Compound & Symmetry & Case & Functional & Remark & E_int of the pair (< 0 for attraction) [eV] \\
\hline
triclinic ordered BSi6.5Sn7.5 & P1 & two widely spaced dopants & GGA-PBE & doubtful & -0.008 \\
monoclinic ordered Pb3Zr1.5Ti1.5O8Cl & Cm & intermediate pair & MACE-MPA-0 (machine-learned potential) & - & 0.394 \\
B9GeAl2Sb12 & Cm & close pair & PBE+D3(BJ) & doubtful: it includes the strain energy of another functional's geometry & -1.350 \\
orthorhombic Ru-Au compound Ru7Au & Pmm2 & two widely spaced dopants & TPSS & doubtful: it includes the strain energy of another functional's geometry & 0.252 \\